r²SCAN predicts that HfZr2Ir3 (space group #71) has a second-order elastic constant C11 of 273 GPa, a second-order elastic constant C12 of 188 GPa, a second-order elastic constant C13 of 124 GPa, a second-order elastic constant C22 of 326 GPa, a second-order elastic constant C23 of 155 GPa and a second-order elastic constant C33 of 328 GPa.
r²SCAN predicts that ordered Ga0.25Al1.75O3 (space group #148) has a second-order elastic constant C15 of 0.1 GPa.
r²SCAN predicts that LaYCoCu (space group #38) has a second-order elastic constant C11 of 86.2 GPa, a second-order elastic constant C12 of 41.3 GPa, a second-order elastic constant C13 of 46.4 GPa, a second-order elastic constant C22 of 73.5 GPa, a second-order elastic constant C23 of 38.6 GPa and a second-order elastic constant C33 of 75.7 GPa.
r²SCAN+rVV10 gives Nd3MnBi5 (space group #193) a second-order elastic constant C11 of 91.1 GPa, a second-order elastic constant C12 of 52.5 GPa, a second-order elastic constant C13 of 36.1 GPa, a second-order elastic constant C33 of 104 GPa and a second-order elastic constant C44 of 12.7 GPa.